Computed values

## TlSe (F-43m)
GGA-PBE results
heat of formation: -0.18 eV atom⁻¹
measured: TlSe (I4/mcm): formation enthalpy -14.65 kcal/mol, or -0.3176 eV/atom (298 K)

## Cd<sub>2</sub>MgWO<sub>6</sub> (I4/m)
LDA+U results
directionally averaged hole effective mass (harmonic mean): 2.713 m_0